Calculated properties

HSE06 hybrid DFT run on Ca2MoSeO8 (space group I-4) (remark: doubtful: it includes the strain energy of another functional's geometry) finished: energy of mixing ΔE_mix (reference states: CaMoO4 and CaSeO4, both in space group I41/a) = -1.845 meV atom⁻¹